First-principles data

Compound  Symmetry  System  Theory  Conduction band minimum below the vacuum level [eV]
SrZnAsF  P4/nmm  (102) surface, ending in ZnF over As, from the bulk band edges  HSE06  2.41
Cu₂InGaSe₄(102) surface  No. 121  Se-terminated, with Cu₂InGaSe₂ beneath, from the bulk band edges  HSE06  4.75